DFT results

With PBEsol, we obtain for RhCo (R-3m, No. 166) a lattice constant a of 2.601 angstrom, a unit cell dimension c of 24.93 angstrom, a calculated density of 11.04 g/cc, an average nearest-neighbor distance of 2.495 angstrom and a smallest interatomic separation of 2.420 angstrom.

Calculations on zinc(II) iodide (P42/nmc, No. 137) with r²SCAN+D3(BJ) yield a lattice constant a of 4.153 angstrom, a unit cell dimension c of 12.56 angstrom, a calculated density of 4.892 g/cc, an average nearest-neighbor distance of 2.622 angstrom and an avg. interlayer spacing of 6.281 angstrom. As measured, it has a = 4.338, c = 11.788 Å (HgI2 type (C13), tetragonal, 298 K). As measured, ZnI2 (hexagonal) has a density of 4.74 g/cm³.

With PBE, we obtain for Pb replacing In (Pb_In) (site 5 of 6) in In6Al2N7As (Cm, No. 8) (1 out of 12) a lattice constant a of 24.59 angstrom, a b-axis length of 3.518 angstrom, a unit cell dimension c of 6.183 angstrom, a mean dopant–neighbour distance over the 4 closest atoms of 2.332 angstrom and a lattice volume change on a per-atom basis of 1.513 %.

Calculations on TaVN2 (P-6) with r2SCAN yield a lattice constant a of 5.070 angstrom and a unit cell dimension c of 5.663 angstrom.

With PBE, we obtain for Al replacing Sn (Al_Sn) in ordered Sn0.2Si0.8C (P3m1, No. 156) (1 out of 4) a lattice constant a of 3.165 angstrom, a unit cell dimension c of 13.12 angstrom, a mean dopant–neighbour distance over the 4 closest atoms of 1.980 angstrom and a lattice volume change on a per-atom basis of -1.980 %.

With PBEsol, we obtain for ordered Hf0.5Ti0.5Si2 (F222, No. 22) a lattice constant a of 4.894 angstrom, a b-axis length of 8.379 angstrom, a unit cell dimension c of 8.690 angstrom, a calculated density of 6.314 g/cc, an average nearest-neighbor distance of 2.575 angstrom and a smallest interatomic separation of 2.561 angstrom.

Calculations on P replacing S (P_S) (site 3 of 4) in HfSnS4 (P3m1, No. 156) (1 out of 16) with r²SCAN+D3(BJ) yield a lattice constant a of 3.649 angstrom, a unit cell dimension c of 11.75 angstrom, a mean dopant–neighbour distance over the 3 closest atoms of 2.568 angstrom and a lattice volume change on a per-atom basis of -0.685 %.

With r2SCAN, we obtain for YLuO3 (P3m1, No. 156) a lattice constant a of 3.620 angstrom, a unit cell dimension c of 5.800 angstrom, a calculated density of 7.868 g/cc, an average nearest-neighbor distance of 2.246 angstrom and a smallest interatomic separation of 2.160 angstrom.